## Ru(CH3C(O)CHC(CH2)O)(acac)2 adsorbed on Ru(0001) precovered with 15.7 Si per nm², 1.59 nm² cell, acac: acetylacetonate
r2SCAN+rVV10//rev-vdW-DF2 results
remark: the same calculation in rev-vdW-DF2 missed its lab check on clean surfaces; the search may have missed a lower arrangement of the layer
formation energy w.r.t. Ru(s) + CH4(g) + H2O(g) + H2(g): 14.89 eV